DFT results

Q: What does SG4 give for NiMo8 (space group I4/mmm)?
A: The volume per atom is 14.9 Å^3/atom.

Task: estimate the SevenNet-0 (machine-learned potential) result for EuRbSe2 (space group R-3m, rhombohedral) (remark: without LO-TO splitting).
Answer: top zone-centre optical mode 130 cm⁻¹

Q: What does PBEsol+D3(BJ) give for CdCs4MgSn2 (space group Cm, monoclinic)?
A: The CBM effective mass is 0.47 mₑ.

Task: estimate the DFT-HSE06 result for BaNb2O8Pb2 (space group R3m, rhombohedral).
Answer: cell length a 6.068 angstrom, c lattice constant 21.12 angstrom, density 6.403 g cm⁻³ and average distance from each atom to its closest neighbor 1.962 angstrom

Task: estimate the DFT-r2SCAN result for CaIn2Bi (space group P4/mmm).
Answer: compression modulus 38 GPa

Q: What does DFT-r2SCAN give for Au6MgPd (space group I4/mmm, tetragonal) (under biaxial strain of -2.4% in the (001) plane, other dimensions fixed)?
A: The electronic density of states near the Fermi level (within about 0.2 eV) is 0.277 states/eV per atom and the mean biaxial stress (tension positive) is -8.456 GPa.

Task: estimate the r2SCAN+rVV10 result for Ba2Hf13O22 (space group Cmce).
Answer: formation enthalpy -3.23 eV atom⁻¹

Task: estimate the MVS result for Sc3Ti3FeBiSb (space group P-62c).
Answer: electronic density of states near the Fermi level (within about 0.4 eV) 0.590 states/eV per atom, spin polarization P close to the Fermi level 43.72 % and maximum local spin moment 2.463 μB

Q: What does optB88-vdW give for CoGe2V (space group P4/nmm, tetragonal) ((001) in-plane biaxial strain of -0.5%)?
A: The volume per atom is 14.0 Å^3/atom.

Task: estimate the DFT-r2SCAN result for BeMnSe2 (space group I-42d, tetragonal).
Answer: strong-absorption onset (α = 10 μm⁻¹) 3.006 eV, reflectance (589 nm) 21.36 %, refractive index at a wavelength of 589 nm 2.719, k (589 nm) 0.000, refractive index at a wavelength of 193 nm 2.423 and k (193 nm) 1.391

Task: estimate the DFT-PBEsol result for Mn2NbZr (space group I4_1/amd, tetragonal) (FM state).
Answer: calculated band gap 0.00 eV

Task: estimate the HSE06+D3 result for In7GaSe5S3 (space group P3m1) (at 3 GPa).
Answer: calculated E_g (direct) 1.269 eV

Task: estimate the DFT-r2SCAN result for ordered Mg0.8Zn0.2S (space group R3m, rhombohedral) (under uniaxial strain of +1.5% in the [11-20] direction).
Answer: CBM effective mass 0.27 mₑ

Task: estimate the MACE-MPA-0 (machine-learned potential) result for Ni2Pd9Se (space group P4/mmm, tetragonal).
Answer: compression modulus 144 GPa

Task: estimate the DFT-PBEsol result for Al2AsGaIn3N5 (space group Cm, monoclinic) (under uniaxial strain of -0.5% in the [010] direction).
Answer: volume per atom 14.6 Å^3/atom

Q: What does SevenNet-0 (machine-learned potential) give for Ga2In2PSb3 (space group P3m1, trigonal) ((0001) in-plane biaxial strain of -0.8%)?
A: The volume per atom is 30.5 Å^3/atom.

Q: What does DFT-PBEsol give for MoS6Sr3 (space group P2_1/c, monoclinic) (remark: doubtful: the gap is so narrow that the bands may be crossed or inverted)?
A: The calculated band gap is 0.05 eV.

Task: estimate the evGW0@r2SCAN result for Mg5SSe5Zn (space group R3, rhombohedral).
Answer: calculated band gap 4.38 eV

Q: What does DFT-HSE06 give for 9R-ZnS (space group R3m)?
A: The density is 4.051 g cm⁻³, the average distance from each atom to its closest neighbor is 2.349 angstrom, the cell length a is 3.835 angstrom, the c lattice constant is 28.23 angstrom and the mean distance d_avg of the 4 nearest atoms from the S site is 2.350 angstrom.
In experiments on it, the density is 4.13 g/cm³ (matraite (3R), calculated from cell for pure ZnS, X-ray) and a = 3.82, c = 28.08 Å (9R).

Task: estimate the PBEsol+U result for spinel Ga2O4Zn (under uniaxial strain of +0.8% in the [001] direction).
Answer: calculated E_g (direct) 2.762 eV

Q: What does HSEsol give for NbCoCu4 (space group F-43m) (-1.5% biaxial strain in the (001) plane)?
A: The E_strain is 6.030 meV per atom and the mean biaxial stress (tension positive) is -5.525 GPa.

Q: What does TPSS give for LiNbPt2 (space group P4/mmm, tetragonal)?
A: The electronic density of states near the Fermi level (within about 0.2 eV) is 0.618 states/eV per atom.

Task: estimate the DFT-r2SCAN result for Al7As6GaP2 (space group Pmm2, orthorhombic).
Answer: density 3.596 g cm⁻³, average distance from each atom to its closest neighbor 2.416 angstrom, cell length a 3.976 angstrom, b lattice parameter 7.954 angstrom, c lattice constant 11.24 angstrom and mean distance d_avg of the 4 nearest atoms from the Al site 2.433 angstrom

Q: What does HSE12s give for Mo5Ru (space group C2/m, monoclinic)?
A: The calculated band gap is 0.00 eV.

Task: estimate the DFT-PBEsol result for Se2Te2V3 (space group C2/m, monoclinic) (spins antiparallel between neighbouring (010) planes).
Answer: density 7.029 g cm⁻³ and average distance from each atom to its closest neighbor 2.499 angstrom

Q: What does DFT-HSE06 give for Nb3S5Se3Sn (space group P3m1, trigonal) (external pressure of 0.5 GPa)?
A: The calculated band gap is 0.00 eV.

Q: What does DFT-r2SCAN give for Ge4NbTi2Zr3 (space group Amm2, orthorhombic) (under biaxial strain of +1.6% in the (100) plane, other dimensions fixed)?
A: The electronic density of states near the Fermi level (within about 0.2 eV) is 0.746 states/eV per atom, the E_strain is 8.950 meV per atom and the mean biaxial stress (tension positive) is 5.019 GPa.

Q: What does PBEsol+DMFT give for CoRhTaZn (space group F-43m, cubic) (under biaxial strain of +3.6% in the (110) plane, other dimensions fixed)?
A: The long-time d-shell moment in the paramagnet (maximum over sites) is 0.542 μB, the maximum instantaneous local moment of a d shell is 1.500 μB and the QP mass enhancement is 1.648.

Task: estimate the r2SCAN+D3(BJ) result for alpha-As2Te3 ((100) in-plane biaxial strain of -1.6%).
Answer: calculated E_g (direct) 0.629 eV
Experimentally, unstrained As2Te3 (monoclinic, C2/m) has a band gap of 1.0 eV (0 K).

Q: What does DFT (LDA) give for BiS3Sb (space group C2/m, monoclinic) (remark: doubtful: it includes the strain energy of another functional's geometry)?
A: The formation enthalpy is 0.04 eV atom⁻¹.

Task: estimate the r2SCAN+D4 result for an ultrathin sheet of Cl2Cu (uniaxial strain of -1.2% in the sheet plane, transverse to the shortest primitive vector).
Answer: CBM depth below vacuum 6.30 eV

Q: What does DFT-HSE06 give for C4H14Br2CoN2O6 (space group P2_1/c, monoclinic)?
A: The maximum local spin moment is 2.708 μB.